First-principles data

Mn5 V4 Zr1 [P4/mmm]; r²SCAN; Zr-site Vzz: -8.13 ×10²¹ V/m²; Zr quadrupolar asymmetry parameter ηQ: 0.00; absolute value of eQV_zz/h at the zirconium nucleus: 34.6 MHz; highest-frequency Zr NQR line: 10.4 MHz
Nb1 Pd1 Ru2 [P4/mmm]; r²SCAN; Nb-site Vzz: -0.96 ×10²¹ V/m²; Nb quadrupolar asymmetry parameter ηQ: 0.00; absolute value of eQV_zz/h at the niobium nucleus: 7.45 MHz; highest-frequency Nb NQR line: 1.24 MHz; Ru-site Vzz: -1.59 ×10²¹ V/m²; Ru quadrupolar asymmetry parameter ηQ: 0.32
Fe1 Li2 O8 S2 [P2₁/c]; r²SCAN+U; S-site Vzz: 0.96 ×10²¹ V/m²; S quadrupolar asymmetry parameter ηQ: 0.98; absolute value of eQV_zz/h at the sulfur nucleus: 1.60 MHz; highest-frequency S NQR line: 0.923 MHz
Bi1 Sn1 Ti1 [Fddd]; r²SCAN; Bi-site Vzz: -53.2 ×10²¹ V/m²; Bi quadrupolar asymmetry parameter ηQ: 0.58; absolute value of eQV_zz/h at the bismuth nucleus: 543 MHz; highest-frequency Bi NQR line: 88.0 MHz
La3Co2Si3 [P21/m]; r²SCAN; Co-site Vzz: -2.22 ×10²¹ V/m²; Co quadrupolar asymmetry parameter ηQ: 0.63; absolute value of eQV_zz/h at the cobalt nucleus: 22.6 MHz; highest-frequency Co NQR line: 4.64 MHz
As1 Ti2 Zr1 [Cmcm]; r²SCAN; Zr-site Vzz: -5.57 ×10²¹ V/m²; Zr quadrupolar asymmetry parameter ηQ: 0.64; absolute value of eQV_zz/h at the zirconium nucleus: 23.7 MHz; highest-frequency Zr NQR line: 6.66 MHz; Ti-site Vzz: -1.96 ×10²¹ V/m²; Ti quadrupolar asymmetry parameter ηQ: 0.82
K₃Ge(OH)S₃·H₂O [P1̄]; r²SCAN; Ge-site Vzz: 5.38 ×10²¹ V/m²; Ge quadrupolar asymmetry parameter ηQ: 0.28; absolute value of eQV_zz/h at the germanium nucleus: 25.5 MHz; highest-frequency Ge NQR line: 4.22 MHz
Ir6 Sb3 Si1 Sr1 [P6̄m2]; r²SCAN; Sb-site Vzz: -9.19 ×10²¹ V/m²; Sb quadrupolar asymmetry parameter ηQ: 0.87; absolute value of eQV_zz/h at the antimony nucleus: 121 MHz; highest-frequency Sb NQR line: 32.6 MHz